Formula & Space group & Functional & Result \\
\hline
CsLiNd2Se4 & Cmcm & r2SCAN+rVV10 shifted to the HSE06 gap & refractive index na at 589 nm 2.62; index of refraction along b at a wavelength of 589 nm 2.53; real part of the refractive index for E ∥ c at 589 nm 2.57 \\
BaCuIrO6 & C2 & r2SCAN shifted to the HSE06 gap & index of refraction at 589 nm for light polarized 30° from the c-axis 2.60; index of refraction at 589 nm along a principal axis tilted 53° from a 2.89; refractive index at 589 nm in a direction 38° from the b axis 3.20 \\
NaInSn2F8 & P2/m & r2SCAN+rVV10 shifted to the HSE06 gap & index of refraction at 589 nm along a principal axis tilted 3° from a 1.70; index of refraction along b at a wavelength of 589 nm 1.75; refractive index n for 589 nm light polarised almost normal to the a–b plane 1.78 \\
CsCaTaS4 & P21/m & r2SCAN+rVV10 shifted to the HSE06 gap & refractive index n for 589 nm light polarised almost normal to the a–b plane 2.22; index of refraction along b at a wavelength of 589 nm 2.25; index of refraction at 589 nm along a principal axis tilted 7° from a 2.29 \\
C8H4Br6 & P21/c & r2SCAN+rVV10 shifted to the HSE06 gap & index of refraction at 589 nm for light polarized 5° from the c-axis 1.96; index of refraction along b at a wavelength of 589 nm 1.97; refractive index at 589 nm nearly normal to the bc plane 2.03 \\
C13H13N3O5 & P-1 & r2SCAN+rVV10 shifted to the HSE06 gap & index of refraction at 589 nm along a principal axis tilted 35° from a 1.80; index of refraction at 589 nm for light polarized 36° from the c-axis 2.05; refractive index at 589 nm in a direction 44° from the b axis 5.52 \\
C7H7NO2S & P21/c & r2SCAN+rVV10 shifted to the HSE06 gap & index of refraction at 589 nm along a principal axis tilted 54° from a 1.70; index of refraction at 589 nm for light polarized 22° from the c-axis 2.21; index of refraction along b at a wavelength of 589 nm 2.84 \\
CsRbCuF6 & C2 & r2SCAN shifted to the HSE06 gap & refractive index at 589 nm nearly normal to the bc plane 1.54; index of refraction along b at a wavelength of 589 nm 1.67; index of refraction at 589 nm for light polarized 6° from the c-axis 1.82 \\
SrCaCu2O4 & I4/mmm & r2SCAN shifted to the HSE06 gap & no(589 nm) 3.12; real part of the refractive index for E ∥ c at 589 nm 1.98 \\
KNpF4 & Cmmm & r2SCAN shifted to the HSE06 gap & refractive index na at 589 nm 1.55; index of refraction along b at a wavelength of 589 nm 1.57; real part of the refractive index for E ∥ c at 589 nm 1.53 \\
CsK4I5 & Immm & r2SCAN+rVV10 shifted to the HSE06 gap & refractive index na at 589 nm 1.75; index of refraction along b at a wavelength of 589 nm 1.76; real part of the refractive index for E ∥ c at 589 nm 1.76 \\
Sr6MgW4O18 & P1 & r2SCAN+U shifted to the HSE06 gap & index of refraction at 589 nm for light polarized 29° from the c-axis 1.95; refractive index at 589 nm in a direction 40° from the b axis 2.12; index of refraction at 589 nm along a principal axis tilted 27° from a 2.12 \\
NaCrAs2O7 & C2 & r2SCAN+U shifted to the HSE06 gap & index of refraction at 589 nm along a principal axis tilted 19° from a 1.80; index of refraction at 589 nm for light polarized 31° from the c-axis 1.83; index of refraction along b at a wavelength of 589 nm 1.85 \\
OsO4 & C2/c & r2SCAN+rVV10 shifted to the HSE06 gap & RI (589 nm, ⊥ bc plane) 2.19; index of refraction along b at a wavelength of 589 nm 2.20; real part of the refractive index for E ∥ c at 589 nm 2.20 \\
Cs2KLuSb2 & Ibam & r2SCAN+rVV10 shifted to the HSE06 gap & refractive index na at 589 nm 2.81; index of refraction along b at a wavelength of 589 nm 3.04; real part of the refractive index for E ∥ c at 589 nm 3.18 \\
Cs2AcScSe4 & P2/m & r2SCAN+rVV10 shifted to the HSE06 gap & index of refraction at 589 nm for light polarized perpendicular to the ab-plane 2.38; index of refraction along b at a wavelength of 589 nm 2.51; refractive index na at 589 nm 2.54 \\